{"formula": "Sc3HfN", "sg": "P-3m1", "xc": "DFT (r2SCAN)", "E_f [eV/atom]": -0.84}
{"formula": "Ba2LaIn5As6", "sg": "P3m1", "xc": "DFT (r2SCAN)", "net spin moment [μB/atom]": 0.00}
{"formula": "rock salt ThN", "xc": "DFT (r2SCAN)", "computed VBM–CBM gap [eV]": 0.00}
{"formula": "Hf2TlN", "sg": "P63/mmc", "xc": "DFT (r2SCAN)", "computed VBM–CBM gap [eV]": 0.00}
{"formula": "K3Fe6Co18GeP14", "sg": "Cmm2", "xc": "DFT (r2SCAN)", "E_f [eV/atom]": -0.39}
{"formula": "LiMgInS3", "sg": "Imm2", "xc": "hybrid DFT (HSE06)", "computed VBM–CBM gap [eV]": 2.01}
{"formula": "β-MoSi2", "sg": "P6222", "xc": "DFT (r2SCAN)", "computed direct band gap [eV]": 0.70}
{"formula": "MgAl2O4 spinel", "xc": "DFT-PBEsol", "ρ_calc [g/cm³]": 3.55, "energy above the lowest-energy combination of other phases [meV per atom]": -40, "experimental value": "density 3.578 g/cm³ (spinel, 71.7 wt% Al2O3)"}
{"formula": "ZnThN2", "sg": "P3m1", "xc": "hybrid DFT (HSE06)", "E_f [eV/atom]": -0.91}
{"formula": "NiPt2Si6", "sg": "P-3m1", "xc": "DFT (r2SCAN)", "mean atomic volume [Å3/atom]": 15.1}
{"formula": "LaDyO2Cl2", "sg": "P4/nmm", "xc": "r2SCAN+rVV10", "mean atomic volume [Å3/atom]": 17.9}
{"formula": "Al23VTe14S22", "sg": "P1", "xc": "r2SCAN+rVV10", "remark": "the magnetic order is undecided", "largest local moment [μB]": 1.78, "magnetization [T]": 0.01, "ferromagnetic stabilization energy relative to the lowest competing magnetic order [meV per magnetic atom]": 0.0}
{"formula": "Cs2RbCuF6", "sg": "Fm-3m", "xc": "r2SCAN+U", "largest local moment [μB]": 1.23, "magnetization [T]": 0.00, "ferromagnetic stabilization energy relative to the lowest competing magnetic order [meV per magnetic atom]": -1}
{"formula": "YOF", "sg": "P21/c", "xc": "an estimate of Ce³⁺'s light (r2SCAN+U ΔSCF and a learned potential's force constants)", "estimated Stokes shift of the Ce³⁺ emission [eV]": 0.23, "estimated FWHM of each of the two Ce³⁺ emission bands at room temperature [meV]": 199}
{"formula": "Fe8SnSe18", "sg": "P-1", "xc": "r2SCAN+rVV10, for its lowest face", "surface energy γ [J m⁻²]": 0.42, "ionisation potential (IP) of the facet [eV]": 4.38}
{"formula": "Ti2ReNi2Ga", "sg": "P-3m1", "case": "(11-20) surface, sites: 2", "xc": "RPA, on RPBE's structures", "ΔE_ads of CO at the RPA level [eV]": -1.63}